Relaxed structures from a DFT study of randomly placed Sb atoms on Al sites in Al3Sc (Pm-3m); 2.9 per 100 lattice sites, or 4% of the Al sites

They can include metastable forms, forms that only their symmetry keeps from distorting, and reference structures, such as a clean host or a free molecule. Many lattices were held, and may come from another functional. Learned potentials proposed many of the starting structures, and made any amorphous part.

A periodic cell (150 Al, 6 Sb and 52 Sc atoms), relaxed in PBEsol with the lattice free:
208
Lattice="0.0038 8.1922 -12.2945 -0.0012 12.2938 8.1999 16.3491 0.0012 -0.0042" pbc="T T T"
Al 14.301 8.191 -10.252
Al 2.054 8.184 -10.247
Al 6.142 8.204 -10.246
Al 10.214 8.203 -10.249
Al 0.004 10.232 -10.244
Al 4.099 10.236 -10.247
Al 8.177 10.238 -10.247
Al 12.258 10.236 -10.247
Al 2.056 6.173 -8.176
Al 6.141 6.15 -8.199
Al 10.212 6.154 -8.201
Al 14.297 6.163 -8.191
Sc 4.101 8.196 -8.196
Sc 8.177 8.192 -8.199
Sc 12.256 8.195 -8.198
Sc 16.349 8.188 -8.202
Al 2.052 10.217 -8.218
Al 6.143 10.233 -8.199
Al 10.215 10.232 -8.199
Al 14.302 10.23 -8.199
Sc 0.002 12.264 -8.186
Sc 4.108 12.27 -8.202
Sc 8.177 12.274 -8.197
Sc 12.25 12.267 -8.194
Al 10.205 14.309 -8.184
Al 14.287 14.304 -8.189
Al 2.065 14.308 -8.144
Al 8.173 6.145 -6.153
Al 12.254 6.148 -6.152
Al 2.052 8.202 -6.151
Al 6.14 8.184 -6.152
Al 10.213 8.188 -6.153
Al 14.301 8.19 -6.152
Al 4.108 10.223 -6.159
Al 8.182 10.232 -6.155
Al 12.249 10.228 -6.152
Al 16.345 10.219 -6.158
Al 2.06 12.185 -6.219
Al 6.151 12.274 -6.156
Al 10.208 12.278 -6.151
Al 14.291 12.259 -6.156
Al 4.196 14.333 -6.227
Al 12.232 14.328 -6.162
Al 16.283 14.322 -6.215
Al 2.072 16.476 -6.223
Al 2.061 4.111 -6.138
Al 6.137 4.11 -6.15
Al 10.206 4.104 -6.147
Al 14.299 4.111 -6.144
Al 4.099 6.148 -6.15
Al 0.003 6.154 -6.143
Al 8.168 14.336 -6.15
Al 14.293 16.342 -6.098
Al 6.148 16.402 -6.149
Al 10.203 16.385 -6.147
Al 14.231 14.339 -4.166
Sb 2.126 14.353 -4.222
Sc 0.006 4.104 -4.098
Sc 4.102 4.105 -4.095
Sc 8.167 4.101 -4.1
Sc 12.254 4.103 -4.095
Al 2.055 6.132 -4.111
Al 6.135 6.141 -4.099
Al 10.209 6.128 -4.117
Al 14.304 6.13 -4.111
Sc 0.007 8.183 -4.103
Sc 4.099 8.182 -4.106
Sc 8.173 8.179 -4.106
Sc 12.25 8.169 -4.11
Al 2.065 10.227 -4.099
Al 6.144 10.229 -4.138
Al 10.198 10.233 -4.094
Al 14.295 10.221 -4.126
Sc 0.017 12.315 -4.096
Sc 4.111 12.285 -4.112
Sc 8.174 12.296 -4.106
Sc 12.245 12.291 -4.114
Al 6.146 14.347 -4.095
Al 10.207 14.36 -4.115
Sc 0.018 16.38 -4.093
Sc 4.112 16.408 -4.099
Sc 8.168 16.4 -4.101
Sc 12.25 16.406 -4.107
Al 10.199 18.449 -4.083
Al 2.068 18.456 -4.092
Al 6.145 18.454 -4.098
Al 14.299 18.462 -4.14
Al 12.251 10.218 -2.182
Al 16.333 10.234 -2.176
Al 8.161 6.129 -2.052
Al 12.255 6.119 -2.054
Al 2.057 8.106 -2.108
Al 10.208 8.099 -2.115
Al 14.3 8.106 -2.115
Al 6.138 8.161 -2.056
Al 4.199 10.22 -2.115
Al 8.092 10.238 -2.121
Al 2.11 12.251 -2.065
Al 6.148 12.308 -2.052
Al 14.222 12.283 -2.113
Al 10.208 12.384 -2.113
Al 8.161 14.36 -2.05
Al 12.272 14.372 -2.053
Al 10.209 16.395 -2.054
Al 14.226 16.5 -2.053
Al 12.235 18.468 -2.054
Al 16.341 18.46 -2.055
Al 0.018 2.065 -2.044
Al 4.097 2.058 -2.046
Al 8.169 2.056 -2.046
Al 12.244 2.065 -2.044
Al 2.055 4.105 -2.045
Al 6.134 4.094 -2.046
Al 10.208 4.104 -2.048
Al 14.306 4.09 -2.047
Al 0.006 6.119 -2.05
Al 4.105 6.129 -2.048
Al 4.163 14.359 -2
Sb 16.246 14.372 -1.988
Al 6.148 16.409 -2.044
Al 2.105 16.531 -2
Al 8.174 18.447 -2.048
Al 4.125 18.469 -2.043
Sc 0.006 0.008 -0.002
Sc 4.1 0.008 -0.003
Sc 8.17 0.009 0
Sc 12.25 0.016 -0.007
Al 2.053 2.051 0.004
Al 6.135 2.053 0
Al 10.21 2.053 0
Al 14.304 2.064 0.016
Sc 0.008 4.091 0.005
Sc 4.094 4.091 0.004
Sc 8.173 4.092 0
Sc 12.251 4.093 0
Al 2.057 6.125 0.005
Al 6.136 6.128 0.003
Al 10.205 6.127 0.001
Al 14.305 6.105 -0.013
Sc 4.095 8.182 0.004
Sc 8.18 8.191 -0.003
Sc 12.259 8.165 0.006
Sc 16.344 8.17 0.008
Sb 2.056 10.218 0.008
Al 6.139 10.24 0.001
Sb 10.213 10.24 -0.021
Sb 14.298 10.231 0.04
Sc 4.094 12.29 0.002
Sc 8.184 12.292 0
Sc 12.25 12.31 0.01
Sc 16.346 12.302 0.008
Al 6.148 14.359 0.009
Al 10.204 14.362 -0.002
Sc 0.004 16.414 0.007
Sc 4.098 16.405 0.001
Sc 8.178 16.401 0.001
Sc 12.241 16.409 0.001
Al 2.113 14.359 0.055
Al 14.22 14.389 0.063
Al 6.137 4.08 2.047
Al 8.166 6.125 2.049
Al 2.053 4.087 2.056
Al 10.209 4.084 2.051
Al 14.301 4.092 2.054
Al 0.019 6.094 2.064
Al 4.105 6.121 2.054
Al 12.235 6.097 2.056
Al 14.302 8.001 2.061
Al 2.065 8.084 2.12
Al 10.196 8.098 2.109
Al 6.14 8.171 2.051
Al 0.091 10.233 2.134
Al 4.175 10.246 2.115
Al 8.101 10.246 2.114
Al 12.165 10.244 2.122
Al 6.138 12.32 2.055
Al 2.072 12.387 2.12
Al 10.194 12.39 2.114
Al 14.299 12.472 2.066
Al 0.019 14.387 2.062
Al 4.117 14.364 2.064
Al 8.164 14.363 2.054
Al 12.218 14.387 2.071
Al 6.155 6.135 4.07
Sc -0.002 8.182 4.11
Sc 4.107 8.19 4.096
Sc 8.175 8.189 4.104
Sc 12.248 8.188 4.099
Sb 14.302 10.249 4.111
Al 2.071 10.264 4.082
Al 6.139 10.253 4.134
Al 10.193 10.25 4.101
Sc 0.003 12.316 4.099
Sc 4.101 12.312 4.108
Sc 8.17 12.309 4.106
Sc 12.254 12.308 4.108
Al 2.061 14.373 4.115
Al 6.136 14.354 4.106
Al 10.202 14.368 4.12
Al 14.303 14.373 4.114
Al 0.071 10.267 6.206
Al 4.103 10.264 6.151
Al 8.18 10.255 6.156
Al 12.173 10.256 6.207
Al 2.061 12.312 6.152
Al 6.137 12.307 6.153
Al 10.2 12.314 6.155
Al 14.303 12.383 6.208

A periodic cell (150 Al, 6 Sb and 52 Sc atoms), relaxed in PBEsol with the lattice free:
208
Lattice="-12.2811 -8.1926 -4.0829 -8.1865 4.0787 12.2811 -4.079 12.2802 -8.1926" pbc="T T T"
Al -14.33 4.1 -10.238
Al -12.345 6.088 -10.227
Al -14.312 2.093 -8.269
Sc -16.372 4.089 -8.183
Sc -12.279 4.094 -8.182
Al -14.315 6.137 -8.18
Sc -12.256 8.181 -8.191
Sc -8.167 8.177 -8.2
Al -6.116 10.233 -8.184
Al -10.219 6.082 -8.102
Al -6.126 8.165 -6.156
Al -4.101 10.23 -6.151
Al -6.131 12.281 -6.15
Al -12.197 -2.112 -6.138
Sb -14.31 -0.023 -6.138
Al -10.232 -0.003 -6.129
Al -16.367 2.034 -6.137
Al -8.194 2.049 -6.125
Al -12.203 2.097 -6.136
Sb -18.424 4.086 -6.143
Al -14.319 4.066 -6.133
Al -10.215 4.09 -6.119
Al -12.288 6.134 -6.128
Al -8.159 6.133 -6.129
Al -16.275 6.191 -6.144
Al -14.304 8.22 -6.137
Al -10.202 8.166 -6.141
Al -8.175 10.226 -6.148
Al -6.137 10.173 -4.178
Sc -12.277 -4.096 -4.089
Al -10.229 -2.054 -4.083
Sc -16.368 -0.021 -4.091
Sc -12.275 -0.008 -4.093
Sc -8.185 -0.002 -4.093
Al -10.219 2.046 -4.073
Al -6.132 2.045 -4.095
Sc -16.37 4.083 -4.087
Sc -12.275 4.089 -4.087
Sc -8.174 4.088 -4.09
Sc -4.087 4.092 -4.092
Al -14.31 6.136 -4.077
Al -10.219 6.131 -4.102
Al -6.136 6.132 -4.096
Al -18.354 6.193 -4.092
Sc -16.355 8.184 -4.097
Sc -12.261 8.176 -4.096
Sc -8.169 8.173 -4.101
Sc -4.08 8.177 -4.096
Al -10.214 10.218 -4.102
Sc -8.176 12.279 -4.096
Al -14.326 -2.113 -4.018
Al -18.422 1.967 -4.015
Al -14.316 2.089 -4.002
Al -14.305 10.169 -4.017
Al -10.234 -4.111 -2.053
Al -8.244 -1.995 -2.052
Al -14.327 -0.027 -2.055
Al -6.126 -0.023 -2.053
Al -12.266 2.043 -2.051
Al -8.166 2.042 -2.055
Al -10.218 4.102 -2.062
Al -12.26 6.129 -2.055
Al -18.351 8.245 -2.053
Al -10.228 8.155 -2.051
Al -6.134 8.198 -2.05
Al -8.251 10.16 -2.054
Al -10.221 12.261 -2.053
Al -12.271 -6.141 -2.049
Al -14.328 -4.1 -2.041
Al -16.382 -2.063 -2.032
Al -12.274 -2.059 -2.044
Al -10.235 0.008 -2.042
Al -16.369 2.015 -2.033
Al -4.086 2.047 -2.047
Al -18.365 4.009 -2.043
Al -14.319 4.099 -2.028
Al -6.144 4.072 -2.047
Al -2.047 4.121 -2.049
Sb -20.476 6.13 -2.032
Al -16.386 6.136 -2.041
Al -8.167 6.13 -2.049
Al -4.168 6.078 -2.049
Al -14.311 8.173 -2.046
Al -16.344 10.228 -2.043
Al -12.245 10.213 -2.041
Al -14.331 -6.091 -0.066
Al -10.236 -2.109 -0.063
Al -14.329 1.983 -0.08
Al -10.219 2.093 -0.079
Al -14.318 6.183 -0.069
Al -18.401 10.172 -0.054
Al -10.292 14.322 -0.066
Sc -16.38 -4.104 0.01
Sc -12.276 -4.1 0.001
Al -14.334 -2.062 -0.005
Sc -16.369 -0.021 0.008
Sc -12.278 -0.01 0.002
Sc -8.18 -0.005 0.001
Sc -4.088 0.002 0.003
Sc -0.006 0.009 0
Al -18.423 2.015 0.003
Al -6.127 2.044 -0.014
Al -2.047 2.054 0.001
Sc -20.458 4.077 0.005
Sc -16.372 4.081 0.01
Sc -12.274 4.088 0.003
Sc -8.182 4.085 -0.003
Sc -4.092 4.092 -0.004
Al -10.213 6.129 -0.009
Al -6.145 6.128 0.004
Sc -20.464 8.176 -0.002
Sc -16.358 8.176 0.008
Sc -12.264 8.161 -0.002
Sc -8.175 8.176 -0.002
Al -14.298 10.211 -0.011
Al -10.234 10.205 0
Sc -12.265 12.263 -0.006
Sc -8.181 12.274 0
Al -6.121 -1.994 0.063
Al -22.564 6.122 0.086
Al -18.367 6.134 0.071
Al -14.339 -4.128 2.042
Al -16.364 -2.058 2.049
Al -12.363 -2.111 2.048
Sb -10.218 -0.022 2.049
Al -20.447 2.017 2.049
Al -4.11 2.05 2.038
Al -8.112 2.096 2.045
Al -10.225 4.063 2.045
Al -6.131 4.103 2.042
Al -20.442 6.131 2.046
Al -8.192 6.131 2.045
Al -12.188 6.179 2.048
Al -10.215 8.191 2.048
Al -12.292 10.197 2.047
Al -14.302 12.267 2.044
Al -12.252 14.314 2.045
Al -8.107 -2.112 2.056
Al -18.426 -0.033 2.053
Al -14.325 0.013 2.053
Al -6.138 0.01 2.053
Al -16.441 1.974 2.054
Al -12.275 2.039 2.051
Al -22.504 4.065 2.058
Al -18.41 4.069 2.057
Sb -14.334 4.096 2.055
Al -16.435 6.19 2.073
Al -14.301 8.127 2.051
Al -18.418 8.221 2.064
Al -6.141 8.162 2.061
Al -16.273 10.16 2.051
Al -8.191 10.214 2.054
Al -10.292 12.184 2.053
Sc -16.387 -4.108 4.104
Al -18.426 -2.051 4.09
Al -14.332 -2.053 4.098
Sc -20.466 -0.02 4.098
Sc -16.365 -0.02 4.101
Sc -12.269 -0.011 4.1
Sc -8.182 -0.012 4.095
Al -18.416 2.02 4.1
Al -6.145 2.048 4.099
Sc -20.455 4.074 4.097
Sc -16.374 4.078 4.103
Sc -12.276 4.086 4.098
Sc -8.188 4.091 4.09
Al -18.413 6.133 4.096
Al -10.219 6.127 4.099
Al -6.14 6.131 4.094
Sc -16.356 8.176 4.108
Sc -12.266 8.161 4.098
Sc -8.182 8.171 4.094
Al -14.3 10.207 4.098
Al -10.227 10.205 4.11
Sc -12.271 12.258 4.094
Al -14.329 1.981 4.192
Al -10.221 2.093 4.174
Al -14.319 6.183 4.181
Al -18.489 -4.032 6.149
Al -16.381 -2.062 6.138
Al -20.488 -2.046 6.148
Al -18.412 -0.037 6.14
Al -10.219 -0.008 6.146
Al -16.397 2.023 6.149
Al -8.184 2.044 6.139
Al -4.179 2.1 6.14
Al -14.323 4.091 6.14
Al -6.158 4.112 6.131
Al -8.19 6.131 6.14
Al -10.227 8.152 6.131
Al -12.277 10.208 6.133
Al -14.324 -0.033 6.162
Al -12.262 2.037 6.157
Al -10.224 4.099 6.16
Al -12.264 6.127 6.156
Al -14.314 8.185 6.16
Al -14.32 2.086 8.111
Al -10.225 10.159 8.108
Al -18.434 -2.056 8.188
Sc -16.365 -0.025 8.198
Sc -12.27 -0.014 8.2
Al -10.217 2.04 8.183
Sc -12.271 4.082 8.19
Sc -8.186 4.093 8.191
Al -10.231 6.132 8.197
Sb -14.317 -0.012 10.241
Al -12.194 2.089 10.237
Al -10.219 4.095 10.237

A periodic cell (150 Al, 6 Sb and 52 Sc atoms), relaxed in PBEsol with the lattice free:
208
Lattice="-4.0999 12.2818 0.0009 0.0012 -0.0008 -16.3553 -16.3901 -4.0908 0.001" pbc="T T T"
Sc -16.402 0.003 -16.352
Sc -16.398 4.105 -16.351
Sc -4.093 4.1 -16.353
Sc -12.29 8.208 -16.351
Sc -4.103 8.199 -16.35
Al -6.149 10.229 -16.352
Al -14.412 -2.076 -16.287
Al -10.191 -2.07 -16.278
Sc -12.295 -0.015 -16.348
Sc -0.015 -0.005 -16.35
Al -6.013 2.043 -16.349
Al -2.06 2.033 -16.346
Sc -12.29 4.106 -16.347
Al -18.457 6.145 -16.33
Al -2.125 6.147 -16.291
Al -14.338 6.161 -16.346
Al -14.288 2.056 -16.23
Al -16.477 2.052 -14.357
Al -14.343 4.185 -14.351
Al -16.428 -2.062 -14.291
Al -12.301 -2.076 -14.3
Al -14.353 -0.08 -14.343
Al -10.292 -0.09 -14.288
Al -6.075 -0.084 -14.302
Al -2.055 -0.01 -14.304
Sb -8.195 2.049 -14.325
Al -4.101 2.041 -14.292
Al -12.184 2.055 -14.328
Al -18.457 4.119 -14.295
Al -2.066 4.076 -14.298
Al -10.29 4.201 -14.304
Al -6.078 4.174 -14.301
Al -16.408 6.15 -14.295
Al -12.293 6.174 -14.304
Al -8.182 6.157 -14.3
Al -4.093 6.159 -14.291
Al -18.459 8.18 -14.294
Al -14.343 8.182 -14.29
Al -10.233 8.188 -14.302
Al -6.14 8.186 -14.303
Al -12.275 10.221 -14.283
Al -8.176 10.213 -14.306
Al -4.11 10.236 -14.301
Al -14.367 -2.055 -12.274
Sc -16.4 0.006 -12.261
Sc -12.302 0 -12.252
Sc -8.184 0.007 -12.271
Sc -4.089 -0.007 -12.259
Sc -0.015 -0.004 -12.259
Al -2.058 2.039 -12.254
Sb -14.348 2.052 -12.261
Sc -16.395 4.09 -12.262
Sc -12.296 4.105 -12.254
Sc -8.188 4.096 -12.277
Sc -4.093 4.097 -12.251
Al -18.457 6.147 -12.254
Al -14.345 6.135 -12.268
Al -2.061 6.144 -12.263
Sc -16.403 8.181 -12.259
Sc -12.283 8.185 -12.252
Sc -8.182 8.182 -12.259
Sc -4.099 8.196 -12.254
Al -10.216 10.222 -12.26
Al -6.149 10.231 -12.26
Al -10.237 -2.065 -12.222
Al -6.077 2.049 -12.194
Al -10.297 2.067 -12.196
Al -10.231 6.159 -12.25
Al -6.136 6.153 -12.244
Al -12.364 -2.063 -10.273
Al -10.231 0.056 -10.266
Al -14.342 8.103 -10.271
Al -12.209 10.23 -10.27
Al -16.405 -2.058 -10.218
Al -14.359 -0.064 -10.161
Al -6.124 0 -10.214
Al -2.053 -0.008 -10.219
Al -4.084 2.044 -10.207
Al -16.477 2.054 -10.16
Al -8.178 2.06 -10.219
Al -18.457 4.106 -10.215
Al -10.228 4.114 -10.209
Al -6.137 4.107 -10.212
Al -2.062 4.087 -10.216
Al -14.346 4.182 -10.161
Al -16.42 6.142 -10.216
Al -12.266 6.147 -10.215
Al -8.184 6.147 -10.213
Al -4.094 6.145 -10.216
Al -18.462 8.183 -10.218
Al -10.224 8.179 -10.218
Al -6.146 8.191 -10.217
Al -8.192 10.23 -10.219
Al -4.113 10.233 -10.218
Al -12.24 2.061 -10.148
Al -14.358 -2.062 -8.163
Sb -10.235 -2.049 -8.174
Sc -16.4 0.002 -8.179
Sc -12.29 -0.009 -8.178
Sc -8.185 -0.001 -8.18
Sc -4.091 -0.002 -8.179
Al -2.05 2.043 -8.186
Al -14.354 2.06 -8.202
Al -10.225 2.056 -8.171
Al -6.129 2.053 -8.176
Sc -16.401 4.104 -8.176
Sc -12.289 4.108 -8.18
Sc -8.181 4.094 -8.175
Sc -4.096 4.096 -8.181
Al -18.457 6.139 -8.182
Al -10.227 6.14 -8.176
Al -6.144 6.145 -8.183
Al -2.071 6.144 -8.161
Al -14.343 6.153 -8.167
Sc -16.394 8.194 -8.171
Sc -12.286 8.19 -8.18
Sc -8.192 8.189 -8.178
Sc -4.109 8.19 -8.181
Al -10.229 10.232 -8.182
Al -6.154 10.232 -8.178
Sc -4.109 12.27 -8.181
Al -16.411 -2.051 -6.152
Al -14.361 0.013 -6.153
Al -4.075 2.046 -6.152
Al -12.304 2.065 -6.166
Al -4.118 6.146 -6.152
Al -12.379 -2.052 -6.084
Al -6.122 0.002 -6.144
Al -2.052 -0.009 -6.141
Al -10.239 0.082 -6.096
Al -16.398 2.055 -6.142
Al -8.175 2.062 -6.133
Al -18.454 4.105 -6.148
Al -14.344 4.112 -6.149
Al -10.237 4.106 -6.143
Al -6.135 4.106 -6.144
Al -2.056 4.088 -6.149
Al -16.409 6.133 -6.145
Al -12.279 6.139 -6.138
Al -8.182 6.146 -6.142
Al -14.34 8.103 -6.088
Al -18.466 8.167 -6.142
Al -10.226 8.175 -6.138
Al -6.148 8.193 -6.14
Al -12.188 10.231 -6.096
Al -8.197 10.229 -6.137
Al -4.111 10.232 -6.141
Al -14.426 -2.054 -4.159
Al -10.188 -2.052 -4.216
Al -14.295 2.061 -4.176
Al -6.071 2.05 -4.168
Al -2.113 6.146 -4.171
Sc -16.404 0.011 -4.09
Sc -12.302 -0.003 -4.102
Sc -8.183 0.009 -4.086
Sc -4.087 -0.01 -4.099
Sc -0.016 -0.002 -4.097
Al -2.054 2.038 -4.102
Al -10.303 2.075 -4.148
Sc -16.399 4.097 -4.091
Sc -12.294 4.1 -4.1
Sc -8.186 4.101 -4.08
Sc -4.091 4.099 -4.103
Al -18.458 6.141 -4.114
Al -14.34 6.128 -4.099
Al -10.238 6.153 -4.106
Al -6.137 6.152 -4.105
Sc -16.402 8.178 -4.093
Sc -12.288 8.193 -4.102
Sc -8.185 8.181 -4.095
Sc -4.102 8.192 -4.1
Al -10.219 10.222 -4.089
Al -6.149 10.23 -4.096
Al -6.075 -0.093 -2.053
Al -10.246 -0.005 -2.056
Al -4.12 2.032 -2.062
Al -12.322 2.053 -2.057
Al -10.297 4.176 -2.052
Al -6.071 4.191 -2.054
Al -8.191 6.155 -2.055
Al -4.054 6.16 -2.051
Al -14.285 8.11 -2.05
Al -10.235 8.197 -2.051
Al -12.318 10.224 -2.058
Al -16.382 -2.051 -2.044
Sb -12.298 -2.074 -2.048
Al -14.351 0.004 -2.044
Al -2.055 0.009 -2.047
Sb -16.405 2.066 -2.041
Sb -8.162 2.061 -2.037
Al -2.111 4.015 -2.047
Al -18.508 4.193 -2.045
Al -14.287 4.172 -2.044
Al -16.397 6.141 -2.046
Al -12.273 6.162 -2.048
Al -18.516 8.1 -2.046
Al -6.141 8.175 -2.05
Al -8.169 10.213 -2.047
Al -4.144 10.236 -2.048
Sc -8.185 -0.02 0.001
Sc -4.09 -0.017 0.001
Al -10.348 2.057 -0.022
Sc -8.184 4.123 -0.002
Al -10.245 6.172 0.001
Al -6.131 6.165 0
Sc -16.4 8.175 0.001
Sc -8.185 8.176 0
Al -10.229 10.21 -0.001
